{"compound": "Si vacancy near the 4H-SiC/nitrided SiO2 interface, polar faces", "system": "3.2 Å into the 4H-SiC from interface 1, the Si face, (0001), of 4H-SiC against nitrided SiO2, at a site bonded to 4 C", "method": "TASK", "remark": "one site in one model; the defect moves or rebonds away from this site; its rebonding leaves an atom further out short of a bond; a broken-symmetry spin state; the same calculation in HSE06 missed its lab check", "U_eff (q = +1) [eV]": 0.86, "U_eff (q = 0) [eV]": -0.50}
{"compound": "beta-Ga2O3", "space_group": "C2/m", "system": "Ir_{Ga}, charge +1, spin 1/2, on the Ga site with 6 O at a mean 2.00 Å, about Cs symmetry, nucleus: Ga with 4 O at 1.82 to 1.91 Å, 3.36 Å from the atom with the most spin", "method": "r²SCAN on HSE06 geometries", "remark": "the isotropic part lacks core polarization; in a test radical the isotropic part was over 25% off the all-electron value", "A_iso(⁶⁹Ga) [MHz]": 37.4, "Ga-69 dipolar hyperfine constant A_dip (A∥ = A_iso + 2A_dip) [MHz]": 3.31}
{"compound": "4H-SiC", "system": "P_{C}-Ti_{Si} pair, on the quasi-cubic site of C and the quasi-cubic site of Si, net spin 0 μB at charge +1 and 1 μB at charge 0", "method": "DD-r²SCAN", "remark": "such barriers missed their lab check, and real ones can be far lower", "Marcus barrier for electron capture in charge state +1 [eV]": 0.28}
{"compound": "short-circuited W(110)/Hf0.5Zr0.5O2(001)/W(110) capacitor with a polar Pca2_1 film", "system": "8 cation planes thick, ordered alloy, bcc W strained to fit the film, abrupt single-domain model, polarization counted from cubic fluorite, with 1 O removed for each outermost cation at its top interface, at the bottom electrode", "method": "r²SCAN+rVV10", "remark": "this method missed its lab check; includes any change in the interface's bonding", "ΔφBn on switching P from pointing toward the electrode to pointing away from it [eV]": -0.71, "effective screening length of the metal–ferroelectric interface [angstrom]": -0.060}
{"compound": "MgO", "space_group": "Fm-3m", "system": "B on Mg's site next to a vacancy of Mg, charge 0, spin 1/2, about Cs symmetry, nucleus: Mg with 6 O at 2.00 to 2.23 Å, 2.23 Å from the atom with the most spin", "method": "r²SCAN on HSE06 geometries", "remark": "HSE06, which gave the structure, may spread the hole too far", "e²qQ/h for ²⁵Mg [MHz]": 3.81, "spin density integrated over the atom's Voronoi cell [electrons]": 0.004}
{"compound": "amorphous In-Ga mixed oxide with a molar In-to-Ga ratio of 1:1", "system": "Ga atom (bonded to 5 O; to 4 O without the defect; 2.67 Å from the defect) at interstitial H (charge +1; as a hydroxyl; nearest metals Ga at 2.5 Å, In at 2.6 Å, Ga at 2.6 Å, Ga at 2.7 Å and In at 2.8 Å)", "method": "HSE06 on r²SCAN geometries", "remark": "such values missed their lab check; a learned potential made the glass; includes a lasting rearrangement of the glass", "⁷¹Ga quadrupole coupling C_Q (eQV_zz/h) [MHz]": 29.0}
{"compound": "Be_Ta substitutional defect in amorphous Cu50Ta50", "system": "sample mean, one value per site", "method": "DFT (r2SCAN)", "remark": "this method missed its lab check; a learned potential made the glass; only 2 sites gave a value; sites were chosen for an easy hop of the host's atom", "activation energy offset from tantalum self-diffusion by vacancy hopping (migration energy difference minus vacancy binding energy) [eV]": 0.29}
{"compound": "cubic Y2O3", "system": "H_{i}-O_{i} pair, charge +1, C1 symmetry, atom: the defect's O, with 1 O and 3 Y as neighbours", "method": "DFT (r2SCAN)", "remark": "the structure may be metastable in r2SCAN", "on-site force constant along the stiffest axis (all other atoms fixed) [eV/Å²]": 25.7, "middle eigenvalue of the on-site force-constant matrix with all other atoms held fixed [eV/Å²]": 15.9, "on-site force constant along the softest direction (all other atoms fixed) [eV/Å²]": 5.70}
{"compound": "amorphous Ga-Zn mixed oxide with a molar Ga-to-Zn ratio of 2:1", "system": "O atom (bonded to 2 Ga and 1 Zn; 3.77 Å from the defect) at an O vacancy (charge +2; the missing O was bonded to 2 Ga and 1 Zn; nearest metals Ga at 1.9 Å, Ga at 2.0 Å, Zn at 2.0 Å, Zn at 3.2 Å and Ga at 3.3 Å)", "method": "HSE06 on r²SCAN geometries", "remark": "such values missed their lab check; a learned potential made the glass; includes a lasting rearrangement of the glass", "C_Q (e²qQ/h) of ¹⁷O [MHz]": 5.09}
{"compound": "clean InSb(110) surface", "system": "reaction H2O(g) → OH* + H* (dissociative adsorption; OH goes to the In atom and H to the Sb atom) at two bonded surface atoms (bare In and bare Sb), periodic surface cell, 1.80 nm²", "method": "transition-state theory on r²SCAN+rVV10", "remark": "this method missed its lab check on barriers", "lg(r/s⁻¹) per free surface site, gas → TS, 1 Torr, 300 °C": -4.1, "lg(r/s⁻¹) per free surface site, gas → TS, 1 Torr, 400 °C": -3.0, "lg(r/s⁻¹) per free surface site, gas → TS, 1 Torr, 500 °C": -2.2, "log10[k(300 °C)/s⁻¹], starting from the adsorbed state": -0.2, "log10[k(400 °C)/s⁻¹], starting from the adsorbed state": 1.7, "log10[k(500 °C)/s⁻¹], starting from the adsorbed state": 3.2}
{"compound": "Mo3Al", "space_group": "Pm-3n", "system": "Mn migration by the vacancy mechanism, on Mo's site, paired with a vacancy of Mo", "method": "RPBE on r²SCAN geometries", "remark": "the same calculation in r2SCAN missed its lab check; an upper bound", "Q at fixed vacancy concentration [eV]": 2.78}
{"compound": "first transition state in the aqueous cleavage of the Si-O bond of Si(CH=CH2)(CH3)2-OSiH3 (a cluster model of a silylated oxide or low-k film) by HF2⁻", "system": "3 further explicit waters, etchant at 1 mol/L, associative path; at this point: Si-F forms and 2 H transfers", "method": "B3LYP-D4/C-PCM", "d(Si–O) for the bond to the leaving group [angstrom]": 1.772, "abs(ν_imag) [1/cm]": 100, "d(Si–F) of the forming bond [angstrom]": 2.181, "∠(incoming group···central atom–leaving group) [°]": 177}
{"compound": "gas-phase protolysis Ir(EtCp)(CO)2 + HCl → IrCl(CO)2 + EtCpH", "system": "EtCpH: 1-ethylcyclopentadiene", "method": "transition-state theory with Eckart tunneling on ωB97M-V//ωB97X-D3(BJ)", "remark": "this method missed its lab check on rates; a lower saddle may exist", "log10(k∞/cm³ molecule⁻¹ s⁻¹) at 100 °C": -31.0, "log10(k∞/cm³ molecule⁻¹ s⁻¹) at 200 °C": -27.4, "log10(k∞/cm³ molecule⁻¹ s⁻¹) at 300 °C": -25.0, "log10(k∞/cm³ molecule⁻¹ s⁻¹) at 400 °C": -23.2}
{"compound": "product adduct in the gas-phase ligand-exchange reaction of HfI4 with Al(C2H5)3 to give Hf(C2H5)I3 and Al(C2H5)2I", "system": "spin singlet", "method": "ωB97X-D3(BJ)", "MBO of the extra I–Al bond between the two reactants": 0.64, "net charge of the first reactant fragment from Hirshfeld population analysis [e]": 0.09}
{"compound": "fluorinated monoclinic ZrO2(-111) surface at a F coverage of 18.0 nm⁻²", "system": "ligand transfer F* + B(CH3)3 → CH3* + BF(CH3)2, which hands CH3 to a top Zr atom (originally bonded to 5 F and 3 O), 1.33 nm^2 surface supercell", "method": "transition-state theory on r²SCAN+rVV10", "remark": "this method missed its lab check on barriers; the starting site has a lower form; the surface is metastable, as it has a lower form", "log10 of the pseudo-first-order rate constant in s⁻¹ per free site, from the gas at 1 Torr and 150 °C": -11.8, "log10 of the pseudo-first-order rate constant in s⁻¹ per free site, from the gas at 1 Torr and 250 °C": -9.7, "log10 of the pseudo-first-order rate constant in s⁻¹ per free site, from the gas at 1 Torr and 350 °C": -8.2, "log10 of the kinetic constant in s⁻¹ for the adsorbed molecule passing over the barrier at 150 °C": -4.9, "log10 of the kinetic constant in s⁻¹ for the adsorbed molecule passing over the barrier at 250 °C": -2.0, "log10 of the kinetic constant in s⁻¹ for the adsorbed molecule passing over the barrier at 350 °C": 0.0}
{"compound": "Si GB diffusion in fcc Al (along the Σ3(111)[1-10] STGB)", "method": "DFT (r2SCAN)", "remark": "this method missed its lab check", "vacancy-mediated migration barrier of substitutional Si on Al sites along [1-10], as an Si–vacancy pair [eV]": 0.68, "vacancy-mediated migration barrier of substitutional Si on Al sites along [11-2], as an Si–vacancy pair [eV]": 0.68, "Em(Si_i) along [1-10], interstitial or interstitialcy [eV]": 0.22, "Em(Si_i) along [11-2], interstitial or interstitialcy [eV]": 0.22}
{"compound": "diamond cubic Si", "space_group": "Fd-3m", "system": "Al_{Si}-Au_{Si} pair, lowest-energy structure taken separately for each charge", "method": "DFT (r2SCAN)", "relaxation volume (charge state +1, electron reservoir at the VBM) [Å^3]": 7.4, "relaxation volume ΔV_rel of the +1 charge state, Fermi energy at the conduction band edge [Å^3]": 4.6, "lower bound over defect orientations of the formation energy change per unit tensile biaxial strain in the (001) plane, charge +1, Fermi level at VBM [meV/%]": -92, "maximum dE_f/dε over defect orientations for biaxial tensile strain in the (001) plane, q = +1, EF at the VBM [meV/%]": -40, "lowest slope of formation energy vs. tensile strain among defect orientations, uniaxial stress along [110], charge +1, Fermi level at the valence band maximum [meV/%]": -97, "max. dE_f/dε over orientations (uniaxial stress ∥ [110], tensile ε > 0, q = +1, EF = E_VBM) [meV/%]": 11}
{"compound": "Ge(111) with one F on each top Ge atom", "system": "etch step (*Ge)3GeF + H2O(g) + H2O(g) → (*Ge)3Ge(OH) + HF(g) + H2O(g) (H2O replacing F, with a second H2O as the proton's relay), 1.25 nm^2 surface supercell", "method": "rev-vdW-DF2//r²SCAN+rVV10", "remark": "not checked against measurements", "total adsorption energy of both molecules before reaction, negative if bound [eV]": -1.15, "reaction energy at infinite separation of both reactants and products [eV]": 0.12, "reaction energy from the separated reactants to the adsorbed products, before desorption [eV]": -1.03, "desorption energy (E_des) of both product molecules [eV]": 1.15}
{"compound": "single Zr adatom at an A step (with a square microfacet) of Ag(111)", "method": "r²SCAN+rVV10", "remark": "the adatom is metastable, as it's lower once it enters or rearranges the surface; functionals disagree on its spin", "distance to the nearest Ag atom at the step's foot [angstrom]": 2.79, "Bader charge at the foot of the step [e]": 1.19, "absolute Hirshfeld spin moment at the foot of the step [μB]": 1.38}
{"compound": "amorphous InGaZnO_x (In/Ga/Zn molar ratio 1/2/1)", "system": "Ga atom (bonded to 4 O; 3.52 Å from the defect) at an O vacancy (charge +2; the missing O was bonded to 1 In and 2 Ga; nearest metals Ga at 2.1 Å, Ga at 2.3 Å, In at 3.2 Å, In at 3.4 Å and Ga at 3.5 Å)", "method": "DFT (r2SCAN)", "remark": "not checked against measurements; a learned potential made the glass; the structure isn't a minimum in HSE06; includes a lasting rearrangement of the glass; without the cell's charged background, about 0.2 eV higher per unit of positive charge; with the core hole its sign may differ", "initial-state Ga 1s core-level shift (CLS) from the mean Ga binding energy in the defect-free film [eV]": -0.10, "ΔEB(Ga 1s, initial state) with respect to the same site in the defect-free cell [eV]": 0.12}
{"compound": "Co diffusion in bulk Cu", "method": "RPBE", "remark": "the same calculation in r2SCAN missed its lab check", "energy of Co in the substitutional position above its ground-state configuration there [eV]": 0.00, "energy of the Co–vacancy pair on the Cu lattice sites above the Co ground-state configuration there [eV]": 1.00}
{"compound": "monoclinic HfO2", "system": "Ti_{Hf}-N_{i} pair, spin-polarized, total moment 1 μB at charge state +2 and 0 μB at charge state +1", "method": "DD-r²SCAN", "remark": "a lower electronic state was found; other motions may carry the capture; such barriers missed their lab check, and real ones can be far lower", "Marcus barrier for electron capture in charge state +2 [eV]": 0.49}
{"compound": "amorphous InGaZnO_x (In/Ga/Zn molar ratio 3/2/1)", "system": "O atom (neighbours Ga at 1.83 Å (which has 4 O), Zn at 2.00 Å (5 O), In at 2.38 Å (6 O), In at 2.38 Å (5 O); 2.33 Å from the defect) at an O vacancy (charge +2; the missing O was bonded to 1 In, 1 Ga and 2 Zn; nearest metals Ga at 2.3 Å, Zn at 2.3 Å, Zn at 2.5 Å, In at 2.6 Å and Zn at 3.1 Å)", "method": "LAK ΔSCF on r²SCAN geometries", "remark": "not checked against measurements; a learned potential made the glass; without the cell's charged background, about 0.2 eV higher per unit of positive charge", "O 1s binding energy relative to the average for oxygen in the defect-free film [eV]": 0.46}
{"compound": "α-cristobalite SiO2(101) with 4.9 single silanols per nm²", "system": "surface O atom (bonded to Si, and to Sb of the adsorbate; 0.4 Å below the adsorbate-free surface's top heavy atom) beside the adsorbed product of the step O-SbCl2* + H2O → O-SbCl(OH)* + HCl (earlier: SbCl3 binds at O-H and loses Cl as HCl), coverage 0.61 per nm²", "method": "r²SCAN+rVV10", "remark": "the product may have lower forms", "interatomic distance between bonded O and Si atoms [angstrom]": 1.61, "surface–adsorbate O–Sb bond length [angstrom]": 1.94}
{"compound": "scission of Si3H8* into SiH3SiH2* and SiH3* on Si-terminated MoSi2 (112) in its tetragonal form, precovered with 6.5 Br atoms per nm²", "system": "cell cross-section 1.24 nm^2", "method": "r²SCAN+rVV10//rev-vdW-DF2", "remark": "the same calculation in rev-vdW-DF2 missed its lab check on clean surfaces' barriers; the surface itself rearranges; the layer rearranges into a higher form than its reference, and a lower one may exist; the layer has a lower arrangement that the search missed; the barrier may be too high, as the path starts above the reactants' lowest state", "reverse Ea relative to isolated adsorbed products [eV]": 1.80}
{"compound": "V segregant at the Ti-terminated Cu(111)/TiN(111) coincidence interface", "system": "Γ = 1/0.66 atoms/nm², 4:3 interface supercell, twisted by 30°, TiN lattice strained -2.4% and -2.4%", "method": "RPBE", "remark": "the same calculation in r2SCAN missed its lab check; an idealized interface, with no sites tried inside the TiN; the conductor would break within itself first", "Rice-Wang change in work of separation per solute atom, solute on the Cu fracture surface (negative if embrittling) [eV]": 0.39}
{"compound": "zinc-blende Ge0.5Si0.5", "system": "Ir_{Si}, ordered approximant, net defect charge +1 e, 1×10²⁶ defects/m³, e-ph scattering omitted", "method": "HSE06 (partly with r²SCAN force constants) + T-matrix and Boltzmann transport", "remark": "the same calculation in r2SCAN missed its lab check on dopants that give free carriers; from a small supercell, whose images affect the defect strongly; the real, disordered material conducts heat much less well", "average mass-only phonon-defect scattering rate at 0.5 THz [ns⁻¹]": 0.052, "average mass-only phonon-defect scattering rate at 1 THz [ns⁻¹]": 1.1, "average mass-only phonon-defect scattering rate at 1.5 THz [ns⁻¹]": 12, "average mass-only phonon-defect scattering rate at 2 THz [ns⁻¹]": 170, "average mass-only phonon-defect scattering rate at 3 THz [ns⁻¹]": 56, "average mass-only phonon-defect scattering rate at 4 THz [ns⁻¹]": 38}
{"compound": "protolysis WOCl4 + CH3C(O)OH → WO(CH3C(O)O)Cl3 + HCl (gas phase)", "method": "transition-state theory with Eckart tunneling on ωB97M-V//ωB97X-D3(BJ)", "remark": "this method missed its lab check on rates; overstated, as the saddle lies below the reactants", "log10(k∞/cm³ molecule⁻¹ s⁻¹) at 100 °C": -12.3, "log10(k∞/cm³ molecule⁻¹ s⁻¹) at 200 °C": -12.8, "log10(k∞/cm³ molecule⁻¹ s⁻¹) at 300 °C": -13.0, "log10(k∞/cm³ molecule⁻¹ s⁻¹) at 400 °C": -13.2}
{"compound": "V_O with added N near the a-Al2O3/a-InGaZnO4 interface", "system": "a-Al2O3 side of interface 2, d = 5.1 Å", "method": "DFT (r2SCAN)", "remark": "one site in one model; one charge is only metastable; the defect moves or rebonds away from this site; a nearby site is lower; a lower state of another sort isn't counted; includes a wider rearrangement of the stack; an unsure charge correction; the same calculation in HSE06 missed its lab check", "thermodynamic charge-state transition energy (+4/+3) measured from the valence band top of amorphous InGaZnO4 [eV]": 2.12}
{"compound": "CpCo(CO)2 adsorbed on bare Pt(111)", "system": "non-dissociative adsorption, θ = 0.94 nm⁻²", "method": "vdW-DF2", "shortest bond from adsorbate C to surface Pt [angstrom]": 2.04}
{"compound": "amorphous Ga-Zn oxide (Ga:Zn = 5:1)", "system": "O atom (bonded to 3 Ga; 3.38 Å from the defect) at interstitial H (charge -1; as a hydroxyl; nearest metals Ga at 2.3 Å, Ga at 2.3 Å, Zn at 3.0 Å, Ga at 3.0 Å and Ga at 3.1 Å)", "method": "LAK on r²SCAN geometries", "remark": "such values missed their lab check; a learned potential made the glass; the structure isn't a minimum in HSE06; metals trap two of the electrons", "C_Q (e²qQ/h) of ¹⁷O [MHz]": 5.32}
{"compound": "gas-phase formation of AlClF2 and CH4 from Al(CH3)ClF and HF by protonolysis", "method": "ωB97M-V//ωB97X-D3(BJ)", "reaction enthalpy ΔHr (298 K) [kJ/mol]": -160.8, "ΔG of reaction at 100 °C and 1 bar [kJ/mol]": -154.4, "ΔG of reaction at 200 °C and 1 bar [kJ/mol]": -152.7, "ΔG of reaction at 300 °C and 1 bar [kJ/mol]": -150.9, "ΔG of reaction at 400 °C and 1 bar [kJ/mol]": -148.9}